DFT results

With DD-PBE0 on HSE06 geometries, we obtain for Pd on the Al site in wurtzite AlN (charge 0, spin 3/2, about C3v symmetry, nucleus: Al with 4 N at 1.87 to 1.90 Å, 3.11 Å from the atom with the most spin, mean of 3 alike) (remark: the isotropic part lacks core polarization) an a_iso(²⁷Al) of -0.99 MHz and an axial part b of the aluminum-27 hyperfine interaction (A∥ = A_iso + 2b) of 0.45 MHz.